alpha-SnCsI3 (Pm-3m), +2.4% strain along [111], no Poisson relaxation by DFT-r2SCAN => mean distance to the nearest neighbour 3.400 Å, shortest distance from Cs to its first shell of neighbours 4.414 Å, longest distance from Cs to its first shell of neighbours 4.485 Å
Hg4TeO7 (F-43m) by DFT (LDA) (remark: doubtful) => mean distance to the nearest neighbour 2.020 Å
GeSi5C2 (R3m), +2% biaxial strain in the (0001) plane, other dimensions held by DFT-PBEsol => mean distance to the nearest neighbour 2.090 Å, shortest distance from C to its first shell of neighbours 1.915 Å, longest distance from C to its first shell of neighbours 2.028 Å
NbInC2 (P63mc), (0001) plane strained biaxially by -4.5%, remaining dimensions unchanged by DFT-PBEsol => mean distance to the nearest neighbour 2.000 Å, shortest distance from In to its first shell of neighbours 2.117 Å, longest distance from In to its first shell of neighbours 2.202 Å
Pt2Cu3La (P6/mmm), +1.6% strain along [1-100], no Poisson relaxation by DFT-r2SCAN => mean distance to the nearest neighbour 2.684 Å, shortest distance from Pt to its first shell of neighbours 2.611 Å, longest distance from Pt to its first shell of neighbours 2.620 Å
Mo3ReS5Se3 (Pm), +2% uniaxial strain along [010], other dimensions held by PBE+D3(BJ) => mean distance to the nearest neighbour 2.423 Å, shortest distance from Re to its first shell of neighbours 2.366 Å, longest distance from Re to its first shell of neighbours 2.506 Å
Hf4Co4Ge7 (I4/mmm), (001) plane strained biaxially by +1%, remaining dimensions unchanged by DFT-PBE => mean distance to the nearest neighbour 2.553 Å, shortest distance from Ge to its first shell of neighbours 2.450 Å, longest distance from Ge to its first shell of neighbours 3.153 Å
CuVO4 (Imma), +3% strain along [001], no Poisson relaxation by DFT-r2SCAN => mean distance to the nearest neighbour 1.756 Å, shortest distance from V to its first shell of neighbours 1.672 Å, longest distance from V to its first shell of neighbours 1.672 Å
WVTiGe6 (P2), +2.4% strain along [010], no Poisson relaxation by DFT-PBE => mean distance to the nearest neighbour 2.675 Å, shortest distance from Ti to its first shell of neighbours 2.702 Å, longest distance from Ti to its first shell of neighbours 2.858 Å
Al4Ag (I4/mmm), with the lattice vectors of CuAl4 by DFT-PBEsol => mean distance to the nearest neighbour 2.733 Å, mean distance from the Ag site to its 12 nearest neighbours 2.759 Å
PbSiGe2 (P-4m2), +2.4% strain along [100], no Poisson relaxation by DFT-PBEsol => mean distance to the nearest neighbour 2.525 Å, shortest distance from Si to its first shell of neighbours 2.461 Å, longest distance from Si to its first shell of neighbours 2.482 Å
Ni2Si (Fm-3m), with the lattice vectors of Pd2Si by DFT-PBE => mean distance to the nearest neighbour 2.481 Å, mean distance from the Ni site to its 4 nearest neighbours 2.481 Å
PbGa2H2 (P-3m1) by DFT-PBEsol (remark: doubtful) => mean distance to the nearest neighbour 1.869 Å
Ti5Si3C (P63/mcm), (0001) plane strained biaxially by +1.5%, remaining dimensions unchanged by DFT-PBEsol => mean distance to the nearest neighbour 2.397 Å, shortest distance from C to its first shell of neighbours 2.155 Å, longest distance from C to its first shell of neighbours 2.155 Å
SnVSe4 (P-3m1), strained +1.2% in shear between [1-100] and [0001] by PBE+D3(BJ) => mean distance to the nearest neighbour 2.612 Å, shortest distance from Se to its first shell of neighbours 2.544 Å, longest distance from Se to its first shell of neighbours 2.687 Å
Ge3S2Se4, sheet by DFT-PBEsol => mean distance to the nearest neighbour 2.474 Å, height between the outermost atoms 3.027 Å, lattice constant a 6.084 Å, mean distance from the Ge site to its 6 nearest neighbours 2.502 Å
HfZrTi2S8 (P2/m), on the lattice of HfZrTi2Se8 by r²SCAN+D3(BJ) => mean distance to the nearest neighbour 2.516 Å, mean distance from the S site to its 3 nearest neighbours 2.521 Å
ordered PdGe0.5Si0.5 (Pmn21), +3% strain along [010], no Poisson relaxation by DFT-PBE => mean distance to the nearest neighbour 2.520 Å, shortest distance from Si to its first shell of neighbours 2.470 Å, longest distance from Si to its first shell of neighbours 2.975 Å
AgTi3 (Pm-3m), (001) plane strained biaxially by +2%, remaining dimensions unchanged by DFT-PBE => mean distance to the nearest neighbour 2.926 Å, shortest distance from Ag to its first shell of neighbours 2.926 Å, longest distance from Ag to its first shell of neighbours 2.955 Å
Co3Hf3Ge2Si (P-6), with the lattice vectors of Ti3Co3Ge2Si by DFT-PBEsol => mean distance to the nearest neighbour 2.412 Å, mean distance from the Hf site to its 15 nearest neighbours 2.836 Å
YGa4InN6 (P3m1), (0001) plane strained biaxially by -1.5%, remaining dimensions unchanged by DFT-PBEsol => mean distance to the nearest neighbour 1.966 Å, shortest distance from Ga to its first shell of neighbours 1.912 Å, longest distance from Ga to its first shell of neighbours 1.989 Å
Cu4PtPdCo2 (P4mm), (001) plane strained biaxially by +1.5%, remaining dimensions unchanged by DFT-PBE => mean distance to the nearest neighbour 2.577 Å, shortest distance from Pt to its first shell of neighbours 2.618 Å, longest distance from Pt to its first shell of neighbours 2.723 Å
Co3NiSiSn (P3m1), with the lattice vectors of Co3NiSiGe by DFT-PBEsol => mean distance to the nearest neighbour 2.307 Å, mean distance from the Sn site to its 11 nearest neighbours 2.512 Å
h-BN, (0001) plane strained biaxially by +1.5%, remaining dimensions unchanged by rev-vdW-DF2 => mean distance to the nearest neighbour 1.471 Å, shortest distance from B to its first shell of neighbours 1.471 Å, longest distance from B to its first shell of neighbours 1.471 Å
LuGaO3 (C2/m), on the lattice of InGaO3 by DFT-PBE => mean distance to the nearest neighbour 1.996 Å, mean distance from the Lu site to its 6 nearest neighbours 2.215 Å
Ge3S2Te3Se, sheet, with the lattice vectors of Sn3S2Te3Se by DFT-PBEsol => mean distance to the nearest neighbour 2.435 Å, height between the outermost atoms 3.280 Å, mean distance from the Ge site to its 6 nearest neighbours 2.742 Å
CuNi (R-3m), with the lattice vectors of TiCu by DFT-PBEsol => mean distance to the nearest neighbour 2.660 Å, mean distance from the Ni site to its 12 nearest neighbours 2.695 Å
CdSnS2 (P3m1), on the lattice of CdZnS2 by DFT-PBEsol => mean distance to the nearest neighbour 2.393 Å, mean distance from the Sn site to its 4 nearest neighbours 2.540 Å
NbSiC2 (R3m), +5.4% shear strain between [11-20] and [1-100] by DFT-PBE => mean distance to the nearest neighbour 1.953 Å, shortest distance from C to its first shell of neighbours 1.907 Å, longest distance from C to its first shell of neighbours 2.068 Å
SnTiS4, sheet, +1.2% in-plane biaxial strain by DFT-PBE => mean distance to the nearest neighbour 2.494 Å, height between the outermost atoms 2.863 Å, shortest distance from S to its first shell of neighbours 2.462 Å, longest distance from S to its first shell of neighbours 2.640 Å
ordered Hf0.25Ti0.75N (Pm-3m), with the lattice vectors of HfCr3N4 by DFT-PBEsol => mean distance to the nearest neighbour 2.125 Å, mean distance from the Ti site to its 6 nearest neighbours 2.125 Å
Ti2HfN2O (I4mm), (001) plane strained biaxially by -4.5%, remaining dimensions unchanged by DFT (LDA) => mean distance to the nearest neighbour 2.031 Å, shortest distance from O to its first shell of neighbours 2.066 Å, longest distance from O to its first shell of neighbours 2.230 Å